DFT results

According to PBE0-D3(BJ)//ωB97X-D3(BJ), electron-impact ion-pair formation from gas-phase MgH(NH2) giving Mg(NH2)⁺ and H⁻ (remark: not checked against measurements) has a thermochemical threshold Eth(0 K) of 9.42 eV.
At the r²SCAN-D4//ωB97X-D3(BJ) level, the gas-phase dissociative ionization e⁻ + CF3OCF=CF2 → CF2CFO⁺ + CF3 + 2 e⁻ (parent molecule: perfluoro(methyl vinyl ether)) shows a thermochemical threshold Eth(0 K) of 11.66 eV.
According to PBE0-D3(BJ)//ωB97X-D3(BJ), the gas-phase dissociative electron attachment e⁻ + InMeF2 → InMeF + F⁻ (remark: not checked against measurements) has a thermochemical threshold Eth(0 K) of 1.39 eV.
At the B2GP-PLYP-D3(BJ)//ωB97X-D3(BJ) level, dissociative electron attachment to gas-phase Mo(CO)(NH3) producing Mo(CO)⁻ and NH3 (remark: not checked against measurements; a ground state's spin is unsure) shows a thermochemical threshold Eth(0 K) of 0.39 eV.